First-principles data

Crystal, System, Method, Remark, Result
V_O near the SiO2/relaxed Si0.25Ge0.75(001) interface, "in a-SiO2, 4.4 Å from interface 2, site bonded to 2 Si, EF at the Si0.25Ge0.75 VBM, referenced to molecular O2", HSE06 hybrid DFT, one site in one model; not checked against measurements, formation energy of the 0 charge state 5.21 eV
near-interfacial O_i defect in an a-La2O3/a-SiO2 stack, "4.4 Å into the amorphous La2O3 from interface 1, bonded to 2 La + 1 Si at charge +2, bonded to 2 La + 1 Si at charge -2, Fermi level at the VBM of amorphous La2O3, against O2 molecules", r2SCAN meta-GGA, one site in one model; includes a wider rearrangement of the stack; the defect moves or rebonds away from this site; not converged with the cell's size; its depth differs with its charge; not checked against measurements, formation energy of the +1 charge state -0.51 eV
CHOH on the (321) surface of molybdenum precovered with 3.6 N(CH3)2 species per nm², cell cross-section 1.11 nm^2, optB88-vdW//rev-vdW-DF2, the same calculation in rev-vdW-DF2 missed its lab check on clean surfaces; an adsorbed state may be short-lived, "energy of formation from CH4(g), H2O(g) and H2(g) 1.32 eV; change in adsorption energy relative to the clean surface (positive = weaker binding) 0.39 eV"
Si vacancy near the SiO2/Si0.75Ge0.25(110) interface (Si0.75Ge0.25 strained to Si), "Si0.75Ge0.25 side, 8.5 Å from interface 2, Ge_1Si_3 site, EF at Si0.75Ge0.25 VBM, Si chemical potential from Si", HISS, one site in one model; not checked against measurements, formation energy of the -1 charge state 4.91 eV
CHCHN on a NiSi(010) surface terminated by both Ni and Si atoms (indexed with b < a < c), -, RPBE//rev-vdW-DF2, the same calculation in rev-vdW-DF2 missed its lab check, "energy of formation from CH4(g), NH3(g) and H2(g) 3.09 eV"
As vacancy near the interface of pseudomorphic In0.5Ga0.5P on GaAs(001), "2.1 Å into the GaAs from interface 1, at a site bonded to 4 Ga, Fermi level at the VBM of GaAs, against grey As", r2SCAN meta-GGA, one site in one model; not checked against measurements, formation energy of the +3 charge state 3.85 eV; formation energy of the +2 charge state 3.67 eV; formation energy of the +1 charge state 3.25 eV; formation energy of the 0 charge state 3.75 eV; formation energy of the -1 charge state 4.24 eV
W on Si's site near the interface of SiO2 on Si(001) (model 3), "1.4 Å into the amorphous SiO2 from interface 2, at a site bonded to 4 O, Fermi level at the VBM of Si, against bcc W and Si", HSE06 hybrid DFT, one site in one model; includes a wider rearrangement of the stack; a hybrid's energy for a metal is a doubtful reference; not checked against measurements, formation energy of the -1 charge state 6.87 eV
c-CCHCHCHCH adsorbed on the Si-terminated h-MoSi2(10-11) surface, -, rev-vdW-DF2, this method missed its lab check, formation energy referenced to gas-phase CH4 and H2 5.20 eV
V_Mo in the near-interface region of amorphous SiO2 on a MoS2 monolayer, "3.1 Å into the monolayer MoS2 from interface 1, at a site bonded to 6 S, Fermi level at the VBM of monolayer MoS2, against bcc Mo", HISS, one site in one model; a broken-symmetry spin state; a hybrid's energy for a metal is a doubtful reference; not checked against measurements, formation energy of the 0 charge state 7.92 eV
atomic N adsorbed on Al/Cu-terminated η2-CuAl(001) (axes b < c < a), -, RPBE//rev-vdW-DF2, the same calculation in rev-vdW-DF2 missed its lab check, formation energy referenced to gas-phase NH3 and H2 0.77 eV
extra oxygen atom in an interstitial position near the SiO2/SiC(1-100) boundary (4H polytype), "0.0 Å into the 4H-SiC from interface 2, bonded to 2 Si at charge +1, bonded to 2 Si at charge -2, Fermi level at the VBM of 4H-SiC, against O2 molecules", r2SCAN meta-GGA, one site in one model; its rebonding leaves an atom further out short of a bond; its depth differs with its charge; not checked against measurements, formation energy of the -1 charge state 2.16 eV
SiH3SiH2SiH2 adsorbed on Ni-terminated δ-Ni2Si(100) (axes b < a < c) precovered with 22.9 Ni per nm², 1.05 nm² cell, optB88-vdW//rev-vdW-DF2, the same calculation in rev-vdW-DF2 missed its lab check on clean surfaces, formation energy referenced to gas-phase SiH4 and H2 -2.61 eV